compound & symmetry & method & result \\
\hline
CsLuCr$_2$O$_8$ & #164 & r2SCAN meta-GGA & electrons per atom (filled shells, Cr 3d) 3.9; band centre from the valence band top (filled shells, Cr 3d) -3.53 eV; electrons per atom (filled shells, O 2p) 4.7; band centre from the valence band top (filled shells, O 2p) -1.93 eV \\
FeRhSb$_6$ & #12 & r2SCAN meta-GGA & electrons per atom (filled shells, Fe 3d) 6.9; band centre from the Fermi level (filled shells, Fe 3d) -1.88 eV; electrons per atom (filled shells, Rh 4d) 8.4; band centre from the Fermi level (filled shells, Rh 4d) -2.84 eV; electrons per atom (filled shells, Sb 5s) 1.7; band centre from the Fermi level (filled shells, Sb 5s) -9.28 eV \\
MnPd$_9$Sn$_2$ & #123 & r2SCAN meta-GGA & electrons per atom (filled shells, Sn 5p) 2.4; band centre from the Fermi level (filled shells, Sn 5p) -4.25 eV \\
V$_4$FeRu$_5$ & #123 & r2SCAN meta-GGA & electrons per atom (filled shells, V 3d) 3.8; band centre from the Fermi level (filled shells, V 3d) -2.79 eV; electrons per atom (filled shells, Fe 3d) 6.4; band centre from the Fermi level (filled shells, Fe 3d) -3.77 eV; electrons per atom (filled shells, Ru 4d) 7.3; band centre from the Fermi level (filled shells, Ru 4d) -3.44 eV \\
Ni$_4$ZnIn & #12 & r2SCAN meta-GGA & electrons per atom (filled shells, In 5p) 2.7; band centre from the Fermi level (filled shells, In 5p) -4.06 eV \\
Ra$_2$GdCu$_2$CoO$_7$ & #47 & r²SCAN+U & electrons per atom (filled shells, Gd 5d) 1.2; band centre from the valence band top (filled shells, Gd 5d) -3.39 eV; electrons per atom (filled shells, Gd 4f) 7.1; band centre from the valence band top (filled shells, Gd 4f) -3.02 eV; electrons per atom (filled shells, Cu 3d) 9.2; band centre from the valence band top (filled shells, Cu 3d) -4.05 eV \\
Cu$_3$Ag & #139 & r2SCAN meta-GGA & electrons per atom (filled shells, Cu 3d) 9.8; band centre from the Fermi level (filled shells, Cu 3d) -2.77 eV; electrons per atom (filled shells, Ag 4d) 9.8; band centre from the Fermi level (filled shells, Ag 4d) -5.44 eV \\
Sr2Rh3AuBi4 & P-4m2 & r²SCAN+rVV10 & electrons per atom (filled shells, Rh 4d) 8.6; band centre from the Fermi level (filled shells, Rh 4d) -2.05 eV; electrons per atom (filled shells, Au 5d) 9.7; band centre from the Fermi level (filled shells, Au 5d) -5.03 eV; electrons per atom (filled shells, Bi 6s) 1.8; band centre from the Fermi level (filled shells, Bi 6s) -11.43 eV \\
C$_{11}$H$_{20}$AuClN$_2$ & #15 & r²SCAN+rVV10 & electrons per atom (filled shells, N 2p) 3.3; band centre from the valence band top (filled shells, N 2p) -5.87 eV; electrons per atom (filled shells, H 1s) 0.6; band centre from the valence band top (filled shells, H 1s) -4.58 eV; electrons per atom (filled shells, Au 5d) 9.5; band centre from the valence band top (filled shells, Au 5d) -1.90 eV \\
Ni$_5$AlAs$_2$ & #71 & r2SCAN meta-GGA & electrons per atom (filled shells, As 4p) 3.7; band centre from the Fermi level (filled shells, As 4p) -4.87 eV \\
Am$_4$Se$_7$S & #1 & r2SCAN meta-GGA & electrons per atom (filled shells, Am 6d) 1.9; electrons per atom (filled shells, Am 5f) 6.5; band centre from the Fermi level (filled shells, Am 5f) -0.64 eV; electrons per atom (filled shells, Se 4p) 4.2; band centre from the Fermi level (filled shells, Se 4p) -2.89 eV; electrons per atom (filled shells, S 3p) 4.5 \\
Br$_{4}$I$_{2}$OsRb$_{2}$ & Fmmm, orthorhombic & r²SCAN+rVV10 & electrons per atom (filled shells, Br 4p) 5.4; band centre from the valence band top (filled shells, Br 4p) -2.89 eV \\
TaMoTe$_4$ & #31 & r²SCAN+rVV10 & electrons per atom (filled shells, Te 5p) 4.1; band centre from the Fermi level (filled shells, Te 5p) -3.00 eV \\
Ba$_3$Pt$_3$Zn$_2$ & #63 & r2SCAN meta-GGA & electrons per atom (filled shells, Ba 5p) 6.0; band centre from the Fermi level (filled shells, Ba 5p) -13.81 eV; electrons per atom (filled shells, Pt 5d) 9.5; band centre from the Fermi level (filled shells, Pt 5d) -2.77 eV; electrons per atom (filled shells, Zn 3d) 10; band centre from the Fermi level (filled shells, Zn 3d) -7.45 eV \\
Fe3Br8 & C2/m & r²SCAN+U+rVV10 & electrons per atom (filled shells, Fe 3d) 6.0; band centre from the valence band top (filled shells, Fe 3d) -4.83 eV; electrons per atom (filled shells, Br 4p) 5.5; band centre from the valence band top (filled shells, Br 4p) -1.67 eV \\
RbZn2F6 & P-31m & r2SCAN meta-GGA & electrons per atom (filled shells, Rb 4p) 6.0; band centre from the Fermi level (filled shells, Rb 4p) -6.98 eV; electrons per atom (filled shells, Zn 3d) 9.8; band centre from the Fermi level (filled shells, Zn 3d) -3.91 eV; electrons per atom (filled shells, F 2p) 5.7; band centre from the Fermi level (filled shells, F 2p) -2.27 eV \\
Sc$_5$Pd$_6$Cu & #71 & r2SCAN meta-GGA & electrons per atom (filled shells, Sc 3d) 1.7; band centre from the Fermi level (filled shells, Sc 3d) -2.61 eV; electrons per atom (filled shells, Pd 4d) 9.3; band centre from the Fermi level (filled shells, Pd 4d) -3.69 eV; electrons per atom (filled shells, Cu 3d) 9.8; band centre from the Fermi level (filled shells, Cu 3d) -2.47 eV \\
CsCOF$_3$ (cesium trifluoromethoxide) & #14 & r2SCAN meta-GGA & electrons per atom (filled shells, Cs 5p) 6.0; band centre from the valence band top (filled shells, Cs 5p) -5.05 eV; electrons per atom (filled shells, C 2p) 1.3; band centre from the valence band top (filled shells, C 2p) -6.62 eV; electrons per atom (filled shells, O 2p) 4.8; band centre from the valence band top (filled shells, O 2p) -1.36 eV \\
Na$_3$Tl$_3$IrO$_8$ & #166 & r2SCAN meta-GGA & electrons per atom (filled shells, Tl 6s) 0.9; band centre from the Fermi level (filled shells, Tl 6s) -5.83 eV; electrons per atom (filled shells, Tl 6p) 0.7; band centre from the Fermi level (filled shells, Tl 6p) -4.12 eV; electrons per atom (filled shells, Ir 5d) 6.5; band centre from the Fermi level (filled shells, Ir 5d) -3.68 eV \\
Ag$_4$SO$_4$ & #121 & r2SCAN meta-GGA & electrons per atom (filled shells, Ag 4d) 9.9; band centre from the Fermi level (filled shells, Ag 4d) -3.92 eV; electrons per atom (filled shells, S 3p) 1.2; band centre from the Fermi level (filled shells, S 3p) -8.80 eV; electrons per atom (filled shells, O 2p) 4.9; band centre from the Fermi level (filled shells, O 2p) -5.60 eV \\
Sr2CaBi2 & Ibam & r²SCAN+rVV10 & electrons per atom (filled shells, Bi 6s) 1.8; band centre from the valence band top (filled shells, Bi 6s) -9.75 eV; electrons per atom (filled shells, Bi 6p) 4.9; band centre from the valence band top (filled shells, Bi 6p) -1.15 eV \\
CeTeO$_5$ & #15 & r2SCAN meta-GGA & electrons per atom (filled shells, Te 5p) 1.2; band centre from the valence band top (filled shells, Te 5p) -5.46 eV; electrons per atom (filled shells, O 2p) 4.8; band centre from the valence band top (filled shells, O 2p) -2.34 eV \\
U(PO$_4$)F & #62 & r²SCAN+U & electrons per atom (filled shells, U 6d) 1.3; band centre from the valence band top (filled shells, U 6d) -5.53 eV; electrons per atom (filled shells, U 5f) 2.6; band centre from the valence band top (filled shells, U 5f) -0.95 eV; electrons per atom (filled shells, P 3p) 1.0; band centre from the valence band top (filled shells, P 3p) -6.55 eV \\
Pb$_3$(XeF$_2$)$_{11}$(PF$_6$)$_6$ & #12 & r²SCAN+rVV10 & electrons per atom (filled shells, Xe 5p) 4.6; band centre from the valence band top (filled shells, Xe 5p) -1.99 eV; electrons per atom (filled shells, F 2p) 5.5; band centre from the valence band top (filled shells, F 2p) -2.63 eV \\
Rb$_2$K$_3$TlF$_6$ & #12 & r2SCAN meta-GGA & electrons per atom (filled shells, Tl 6p) 0.5; band centre from the valence band top (filled shells, Tl 6p) -2.33 eV; electrons per atom (filled shells, F 2p) 5.8; band centre from the valence band top (filled shells, F 2p) -1.75 eV \\
NaLiNbBr6 & P-31c & r²SCAN+rVV10 & electrons per atom (filled shells, Nb 4d) 3.6; electrons per atom (filled shells, Br 4p) 5.4; band centre from the valence band top (filled shells, Br 4p) -3.28 eV \\
K$_2$AsP$_2$ & #69 & r²SCAN+rVV10 & electrons per atom (filled shells, K 3p) 6.0; band centre from the valence band top (filled shells, K 3p) -14.89 eV; electrons per atom (filled shells, As 4s) 1.7; band centre from the valence band top (filled shells, As 4s) -11.10 eV; electrons per atom (filled shells, As 4p) 3.7; band centre from the valence band top (filled shells, As 4p) -3.38 eV \\
ScCoGe$_2$ & #55 & r2SCAN meta-GGA & electrons per atom (filled shells, Ge 4p) 2.9; band centre from the Fermi level (filled shells, Ge 4p) -3.58 eV \\
Fe$_2$As$_3$P & #6 & r2SCAN meta-GGA & electrons per atom (filled shells, P 3p) 3.4; band centre from the valence band top (filled shells, P 3p) -3.64 eV \\
Ca$_2$MnInO$_5$ & #4 & r²SCAN+U & electrons per atom (filled shells, O 2p) 5.2; band centre from the valence band top (filled shells, O 2p) -2.57 eV \\
NaSrCeF6 & P3 & r²SCAN+U & electrons per atom (filled shells, Ce 5d) 0.9; band centre from the valence band top (filled shells, Ce 5d) -6.15 eV; electrons per atom (filled shells, Ce 4f) 1.2; band centre from the valence band top (filled shells, Ce 4f) -0.31 eV; electrons per atom (filled shells, F 2p) 5.6; band centre from the valence band top (filled shells, F 2p) -5.31 eV \\
C$_{15}$H$_9$F$_5$N$_2$O & #2 & r²SCAN+rVV10 & electrons per atom (filled shells, C 2p) 2.5; band centre from the valence band top (filled shells, C 2p) -5.52 eV; electrons per atom (filled shells, H 1s) 0.7; band centre from the valence band top (filled shells, H 1s) -5.87 eV; electrons per atom (filled shells, O 2p) 4.1; band centre from the valence band top (filled shells, O 2p) -4.76 eV \\